Q: What does HSE06 on r2SCAN geometries give for an O atom (bonded to 1 In and 2 Zn at 1.84 to 2.13 Å) in amorphous InGaZnO_x (In/Ga/Zn molar ratio 1/1/4) (defect-free, quenched sample 5) (remark: such values missed their lab check; a learned potential made the glass)?
A: The oxygen-17 quadrupolar coupling C_Q is 5.65 MHz.

Q: What does harmonic transition-state theory on r2SCAN+rVV10//rev-vdW-DF2 give for Mo(C6H6)2* → Mo(cyclo[CCHCHCHCHCH])(C6H6)* + H* on NH-precovered Mo(321) (10.8 NH/nm²) (1.67 nm² cell) (remark: the same calculation in rev-vdW-DF2 missed its lab check on clean surfaces' barriers; an adsorbed state may be short-lived; it may split as it lands; may be too fast, as any rise to the separated fragments isn't counted)?
A: The 200 °C forward rate constant, log10(k/s⁻¹) is 6.8, the 300 °C forward rate constant, log10(k/s⁻¹) is 7.8 and the 400 °C forward rate constant, log10(k/s⁻¹) is 8.5.

Q: What does HSE06 on r2SCAN geometries give for an O atom (bonded to 1 In and 2 Ga; 3.37 Å from the defect) at interstitial H (charge -1; as H on metal; nearest metals Ga at 1.6 Å, In at 2.3 Å, Ga at 3.0 Å, In at 3.1 Å and Ga at 3.2 Å) in amorphous In-Ga oxide (In:Ga = 1:5) (remark: such values missed their lab check; a learned potential made the glass; usually not the lowest form at this charge)?
A: The oxygen-17 quadrupolar coupling C_Q is 5.32 MHz.

Q: What does HSE06 on r2SCAN geometries give for bulk AlAs (F-43m) in which 3.12% of the arsenic sites are occupied by selenium (impurity density 6.8×10²⁰ cm⁻³) (periodic array of neutral dopants, at the undoped r2SCAN lattice, no spin-orbit coupling) (remark: this method missed its lab check)?
A: The calculated shift in band-gap energy when the undoped host is given as many electrons, balanced by a uniform positive background charge is -0.037 eV, the optical effective mass of the undoped host with the same number of electrons added in a jellium background is 0.393 mₑ and the bare free-carrier plasmon energy of the impurity-free host with the same number of added electrons in jellium is 1.55 eV.